Simulation summary

* SiC (P63mc), C on Si's site at the C core of the basal 30° Shockley partial, 4H polytype, Burgers vector 1/3⟨1-100⟩, line along ⟨11-20⟩, glide plane (0001), core structure: glide set, with its core atoms paired along the line, one defect per 12.3 Å of line: r2SCAN meta-GGA (remark: this method missed its lab check in Si) defect–dislocation binding energy for q = 0, positive for attraction 0.66 eV
* elemental silicon (Si) (Fd-3m), Ar on an interstitial site at the 90° Lomer dislocation, Burgers vector 1/2⟨110⟩, line along ⟨110⟩, glide plane (001), core structure: 5/7 ring, one defect per 15.4 Å of line: HSE06 on r²SCAN geometries (remark: the same calculation in r2SCAN missed its lab check; the crystal between the cell's cores is strongly sheared) binding energy to the dislocation (positive = attractive) at a Fermi level 0.23 eV above the VBM 3.71 eV, binding energy to the dislocation (positive = attractive) at a Fermi level 0.93 eV above the VBM 3.77 eV
* boron monoarsenide (BAs) (F-43m), cadmium on the boron sublattice at the B-core 30° Shockley partial dislocation, Burgers vector 1/6⟨112⟩, line along ⟨110⟩, glide plane (111), core structure: glide set, with its core atoms paired along the line, one defect per 13.5 Å of line: HSE06 on r²SCAN geometries (remark: the same calculation in r2SCAN missed its lab check in Si) defect–dislocation binding energy for q = 0, positive for attraction 1.50 eV
* gallium(III) arsenide (GaAs) (F-43m), N replacing As at a full screw dislocation, Burgers vector 1/2⟨110⟩, line along ⟨110⟩, core structure: glide set, reconstructed with a double period, one defect per 16.0 Å of line: r2SCAN meta-GGA (remark: this method missed its lab check in Si) binding energy to the dislocation (positive = attractive) at a Fermi level 0.14 eV above the VBM 0.54 eV, binding energy to the dislocation (positive = attractive) at a Fermi level 0.79 eV above the VBM 1.10 eV
* boron nitride (BN) (F-43m), N replacing B at a full screw dislocation, Burgers vector 1/2⟨110⟩, line along ⟨110⟩, lowest core structure found, one defect per 10.2 Å of line: r2SCAN meta-GGA (remark: this method missed its lab check in Si) binding energy to the dislocation (positive = attractive) at a Fermi level 1.66 eV above the VBM 3.79 eV, binding energy to the dislocation (positive = attractive) at a Fermi level 3.68 eV above the VBM 6.06 eV
* W (Im-3m), Fe on W's site at the 1/2⟨111⟩ 71° mixed dislocation, Burgers vector 1/2⟨111⟩, line along ⟨111⟩, glide plane (110), one defect per 8.2 Å of line: RPBE on PBEsol geometries (remark: the same calculation in r2SCAN missed its lab check) dislocation binding energy E_b (E_b > 0 means attraction) 1.04 eV
* GaSb (F-43m), Ge on Sb's site at the Ga core of the 30° Shockley partial, Burgers vector 1/6⟨112⟩, line along ⟨110⟩, glide plane (111), core structure: glide set, with its core atoms paired along the line, one defect per 17.3 Å of line: r2SCAN meta-GGA (remark: this method missed its lab check in Si; includes the potential of a charged line, which depends on the cell) binding energy to the dislocation (positive = attractive) at a Fermi level 0.09 eV above the VBM -0.04 eV, binding energy to the dislocation (positive = attractive) at a Fermi level 0.36 eV above the VBM -0.04 eV
* Pt (Fm-3m), interstitial C at the 1/2⟨110⟩ 60° dislocation, Burgers vector 1/2⟨110⟩, line along ⟨110⟩, glide plane (111), one defect per 8.3 Å of line: r²SCAN on PBEsol geometries (remark: this method missed its lab check in other metals) dislocation binding energy E_b (E_b > 0 means attraction) 1.07 eV